## silicon carbide (SiC) (I4̄m2, tetragonal), point defect Oᵢ (q = 0), (001)-oriented, in-plane biaxial strain of +1%, supercell size 32 atoms
DFT-PBE results
largest shift of a host atom: 0.469 Å

## Mo2Se3Te (Pmn21), neutral Se interstitial, 24-atom cell
PBE+D3(BJ) results
remark: doubtful: the cells may differ in a second way, such as a distortion that only some of them made, so their differences needn't come from the stated change
largest shift of a host atom: 1.146 Å

## α-lead(II) oxide (P4/nmm, tetragonal), point defect Liᵢ (q = 0), supercell of 32 atoms
rev-vdW-DF2 results
largest shift of a host atom: 0.245 Å

## FeAs2 (Pnnm), neutral Li interstitial, 24-atom cell
DFT-PBE results
largest shift of a host atom: 0.267 Å

## Li2 Nb1 O6 Ta1 (R3, rhombohedral), point defect Fᵢ (q = 0), supercell of 40 atoms
DFT-PBE results
largest shift of a host atom: 0.258 Å

## Al1 As1 Ga2 P2 (Cm, monoclinic), point defect Alᵢ (q = 0), supercell of 36 atoms
DFT-PBEsol results
largest shift of a host atom: 0.158 Å

## alpha-gallium(III) oxide (R3̄c, rhombohedral), point defect Hᵢ (q = 0), supercell of 40 atoms
DFT-PBE results
largest shift of a host atom: 0.236 Å

## Al2PAs (P-4m2), neutral O interstitial, 32-atom cell
DFT-PBEsol results
largest shift of a host atom: 0.436 Å

## palladium (Pd), point defect Nᵢ (q = 0), supercell of 27 atoms
DFT-r2SCAN results
largest shift of a host atom: 0.054 Å

## SrSnMoO6 (P312), neutral Sr interstitial, 27-atom cell
DFT-PBEsol results
largest shift of a host atom: 0.327 Å

## Mg1 S2 Se1 Zn2 (P3m1, trigonal), point defect Mgᵢ (q = 0), supercell of 24 atoms
DFT-PBE results
largest shift of a host atom: 2.721 Å

## NbPt2Si3 (Pmc21), neutral Nb interstitial, 24-atom cell
DFT (LDA) results
largest shift of a host atom: 1.464 Å